Computed values

1. Pt4S2Se3Te3 (Pm), neutral Se-on-Te antisite defect (site 3 of 3), 24-atom cell, chemical potentials of the pure elements: rMS-RPBEl (remark: doubtful: it includes the strain energy of another functional's geometry) formation energy 0.09 eV
2. CsB3H8 (Cmcm), neutral Cs vacancy, 72-atom cell, chemical potentials of the pure elements: SevenNet-l3i5 (machine-learned potential) formation energy 2.29 eV